RbKMnO4 [Pnma] / r2SCAN+U / effective mass of electrons 4.30 mₑ
CuFe2H2As2O10 [P-1] / r2SCAN+U / effective mass of electrons 11.00 mₑ
AsP3 [No. 8] / r2SCAN+rVV10 / effective mass of electrons 0.27 mₑ
ordered Hf0.5Ti0.5S2 [No. 12] / r2SCAN+rVV10 / effective mass of electrons 0.74 mₑ
C8H16FeN4Na2O4S2 [No. 14] / r2SCAN+rVV10 / effective mass of electrons 7.60 mₑ
SrH4S3 [No. 26] / r2SCAN+rVV10 / effective mass of electrons 0.95 mₑ
SrWF6 [R-3] / r2SCAN+U / effective mass of electrons 29.00 mₑ
MnOsSb2O6 [P21/c] / r2SCAN+U / effective mass of electrons 2.30 mₑ
wollastonite (CaSiO3) [No. 2] / r2SCAN / effective mass of electrons 0.51 mₑ
YZn3As3 [Ama2] / r2SCAN / effective mass of electrons 0.52 mₑ
GaAgGe2Se6 [No. 9] / r2SCAN+rVV10 / effective mass of electrons 1.30 mₑ
GaNa3F6 [No. 148] / r2SCAN / effective mass of electrons 0.58 mₑ